| compound | space group | system | theory | remark | result | experiment |
|---|---|---|---|---|---|---|
| In3Al | P4/mmm | - | DFT-PBEsol | - | mean density of states in a window of roughly ±0.2 eV centred on EF 0.475 states/eV per atom; avg. Fermi velocity vF 10.26 10⁵ m/s | - |
| chromium monosilicide (CrSi) | P213, cubic | (001)-plane biaxial strain: +1% | DFT-PBEsol | - | calculated band-gap energy 0.00 eV | unstrained CrSi (P213): band gap 0 eV (metallic, no gap) |
| barium fluorohydride (BaHF) | F-43m, cubic | - | DFT-PBEsol | - | lowest zone-center optical phonon frequency (negative if imaginary) 184.4 cm⁻¹; average ε∞ 2.958; long-wavelength refractive index n∞ averaged over polarisation directions 1.720; refractive index difference ne − no 0.000 | - |
| In6As5Sb | P3m1, trigonal | (11-20)-plane biaxial strain: -1.5% | PET-OMat-S (machine-learned potential) | - | atomic volume 30.2 A^3/atom | - |
| PbAl2ZrO6 | R32, rhombohedral | - | HSE06@PBE | - | calculated band-gap energy 3.67 eV | - |
| Au3PS4 | Pmn21, orthorhombic | - | DFT-PBEsol | - | theoretical density 7.459 g cm⁻³; ⟨dNN⟩ 2.186 Å; cell parameter a 7.402 Å; b lattice parameter 6.697 Å; length of lattice vector c 6.738 Å; ⟨d⟩ from the Au site to its 4 NNs 2.625 Å | - |
| magnesium tin nitride (MgSnN2) | P3m1, trigonal | - | DFT-PBE | - | atomic volume 14.4 A^3/atom | - |
| InCu7O4 | P2/m, monoclinic | - | DFT-PBE | doubtful: the gap is so narrow that the bands may be inverted | harmonic mean of the directional hole effective masses 0.955 m0 | - |
| Ge2SSe | - | freestanding sheet, both in-plane lattice constants changed by +1.2% | PET-OMat-S (machine-learned potential) | - | strain energy per atom 1.706 meV atom⁻¹; mean in-plane 2D stress (positive = tensile) 0.514 N/m | - |
| CuPt-ordered Ga2PAs | R3m | -1% biaxial strain in the (0001) plane | PBE0@PBE | - | calculated band-gap energy 2.51 eV | unstrained GaP0.5As0.5 (alloy, F-43m): band gap 2.05 eV |
| TiHf2NbO8 | Pmmm | +1.2% biaxial strain in the (100) plane | SevenNet-0 (machine-learned potential) | - | strain energy per atom 3.084 meV atom⁻¹; mean in-plane stress σ∥ (positive = tensile) 3.354 GPa | - |
| zirconium disulphide (ZrS2) | - | freestanding sheet, uniaxially strained by +1.5% along a shortest lattice vector, transverse dimensions unchanged | SCAN | - | E_vac − E_VBM 6.84 eV | - |
| GaB4N5 | R3m | +2% biaxial strain in the (10-10) plane, other dimensions held | DFT-PBEsol | doubtful | me* 0.49 m0 | - |
| Ba3Ti2SnO9 | Cmmm, orthorhombic | - | LAK | - | atomic volume 13.6 A^3/atom | - |
| In2GaP3 | Imm2, orthorhombic | [010] axis strained by +1.6%, remaining dimensions unchanged | PET-OMAD-S (machine-learned potential) | - | strain energy per atom 2.257 meV atom⁻¹; σ (uniaxial, tension positive) 1.885 GPa | - |
| beta-carborundum | - | - | PBEsol+D3 | - | harmonic mean of the directional hole effective masses 0.497 m0 | hole mass 0.45 m_e (3C) |
| Sn2SSe | Fd-3m, cubic | - | DFT-PBEsol | doubtful: it includes the strain energy of another functional's geometry | energy relative to the ordered R-3m structure -0.007 meV atom⁻¹ | - |
| Sc3HfCu8 | R3m, rhombohedral | at the lattice parameters of Sc3HfIr8 | DFT (LDA) | - | calculated band-gap energy 0.00 eV | - |
| NbSSe | P-3m1, trigonal | - | PW91 | - | calculated band-gap energy 0.00 eV | - |
| Sr2ZrGeS6 | P-3m1 | at 4.5 GPa | PET-OMAD-S (machine-learned potential) | - | atomic volume 20.5 A^3/atom | - |
| Hg4Te3Se | P-43m, cubic | - | DFT-PBEsol | - | atomic volume 33.2 A^3/atom | - |
| elemental selenium (Se) | P3121, trigonal | +3% biaxial strain in (0001), no Poisson relaxation | PET-OMat-S+D3(BJ) (machine-learned potential) | - | strain energy per atom 5.671 meV atom⁻¹; mean in-plane stress σ∥ (positive = tensile) 1.069 GPa | - |
| In3PAs2 | I-4m2, tetragonal | - | DFT-PBEsol | - | cell parameter a 4.262 Å; length of lattice vector c 18.02 Å; theoretical density 5.329 g cm⁻³; ⟨dNN⟩ 2.597 Å; smallest first-neighbour distance of arsenic 2.627 Å; largest As–ligand distance in the first coordination shell 2.627 Å | - |
| W3MoO12 | P4mm | +1.6% biaxial strain in the (001) plane | DFT-PBE | - | lattice strain perpendicular to the (001) planes -1.542 % | - |